DFT results

Compound	Space group	Case	Theory	D(E) averaged from about 0.4 eV below to about 0.4 eV above EF [states/eV per atom]
titanium niobium vanadium nitride Ti4Nb3VN8	Cm	-	r²SCAN+SOC	0.432
magnesium nickel phosphide MgNiP	P6_3/mmc	-	HISS	0.404
CaV2B6	Immm	-	OFR2	0.303
HfTiNi2Cu2Ga2	P-4m2	neutral Hf-on-Cu antisite, 32-atom cell	mBEEF	0.428
hafnium zirconium nitride Hf4ZrN4	I4/m	tungsten-for-hafnium substitution, 1 in 16	BEEF-vdW	0.393
AlB2-type NbB2	P6/mmm	N substituting for B, 1 in 16	r²SCAN+D3(BJ)	0.352
TiNbWN3	P-6	neutral Nb vacancy, 36-atom cell	MVS	0.162
Y4Ag3Zn	P4/mmm	Sn substituting for Zn, 1 in 4	r²SCAN+SOC	0.711